Sr- and W-codoped o-ZrO2 (Pca2₁), Sr at 3.12% and W at 3.12% of the cation sublattice, cell and ions relaxed to zero stress, single Zr30SrWO64 SQS cell by r2SCAN+rVV10 => density ρ 6.123 g/cm3, effective frequency of the polar phonons 295 cm⁻¹
dissociation of adsorbed CH2CH into adsorbed C2H2 and H on Rh(211) by harmonic transition-state theory on rev-vdW-DF2 (remark: this method missed its lab check on barriers) => log10(k_1/s⁻¹), forward step, T = 200 °C 10.7, log10(k_1/s⁻¹), forward step, T = 300 °C 11.0, log10(k_1/s⁻¹), forward step, T = 400 °C 11.3, log10 of the backward rate constant in site⁻¹ s⁻¹ at 300 °C and unit coverages 5.9
SiCl2 on Si-precovered Ru(0001) (15.7 Si/nm²), 1.02 nm² surface supercell by r2SCAN+rVV10//rev-vdW-DF2 (remark: the same calculation in rev-vdW-DF2 missed its lab check on clean surfaces; the layer is metastable) => E_ad (negative = bound) -2.70 eV, adsorption energy penalty vs. the clean surface (positive = weaker binding) 1.20 eV
gas-phase dissociation SnH3(tBu)⁺ → SnH2(tBu) + H⁺ by ωB97M-V//ωB97X-D3(BJ) (remark: not checked against measurements) => ΔE_diss(0 K) 8.45 eV
H-terminated 4H-SiC(0001) (one H per surface Si atom), reaction Si-H* + RuCp2 → Si-Ru(C5H5)* + CpH (RuCp2 = bis(cyclopentadienyl)ruthenium), 0.98 nm² surface unit cell by r2SCAN+rVV10 (remark: on the hexagonally stacked one of this polytype's two terraces) => Ru–Si bond length of the newly formed bond in the product 2.43 Å
oxygen vacancy (V_O) close to the interface between amorphous Al2O3 and amorphous SiO2, site in the amorphous Al2O3 film, 4.4 Å off interface 1, CN = 3 (Al) by HSE (remark: one site in one model; includes a wider rearrangement of the stack; this method missed its lab check) => effective Hubbard correlation energy U of the defect at charge 0 2.02 eV
β-silicon nitride, Si antisite on the N site neighboring an O atom occupying a N lattice site, charge 0, on the N site with 3 Si at 1.73 to 1.74 Å, atom: N with 3 Si at 1.72 to 1.75 Å, 2.8 Å from the defect by HSE06 ΔSCF on r2SCAN geometries (remark: such values missed their lab check) => N 1s core-level shift relative to the same site in the perfect crystal 0.31 eV, N 1s core-level binding energy shift relative to the average over N sites in the perfect crystal 0.41 eV
gas-phase reaction PI3 + NH3 → PI2(NH2) + HI by transition-state theory on PBE0-D3(BJ) (remark: not checked against measurements; the barrier from the reactants' complex may be much higher) => log10 of the pseudo-first-order rate coefficient (s⁻¹) at 200 °C under 100 Pa of the co-reactant -0.1, log10 of the pseudo-first-order rate coefficient (s⁻¹) at 300 °C under 100 Pa of the co-reactant 0.4, log10 of the pseudo-first-order rate coefficient (s⁻¹) at 400 °C under 100 Pa of the co-reactant 0.8